Calculated properties

According to DFT (PBEsol), the (110) surface of VRuIrGa (F-43m) (6.4 Å film) has a surface energy of 2.12 J/m².

According to DFT (PBEsol), the (110) surface of Y2RhPd (Fm-3m) (7.3 Å film) has a surface energy of 1.29 J/m².

According to r2SCAN+rVV10, Ba2 Ir1 O4(001) surface (I4/mmm, tetragonal) (19.8 Å thin film) (remark: doubtful: it includes the strain energy of another functional's geometry) has a surface energy of 0.66 J/m².

According to DFT (PBEsol), Ge1 Mn1 Sc1(001) surface (P4/nmm, tetragonal) (13.4 Å thin film) has a surface energy of 1.03 J/m².

According to DFT (PBEsol), Gd1 Si1(010) surface (Pnma, orthorhombic) (3.8 Å thin film) has a surface energy of 1.32 J/m².

At the r2SCAN+rVV10 level, Cu1 Nb6 Ni1(100) surface (I4/mmm, tetragonal) (11.6 Å thin film) shows a surface energy of 2.52 J/m².

At the MACE-MPA-0 (machine-learned potential) level, Al7 Ga5(100) surface (C2/m, monoclinic) (6.6 Å thin film) shows a surface energy of 0.62 J/m².

At the HSE06 hybrid DFT level, Ge1 Sb1 Y2(001) surface (Cmcm, orthorhombic) (8.2 Å thin film) (remark: doubtful: it includes the strain energy of another functional's geometry) shows a surface energy of 1.05 J/m².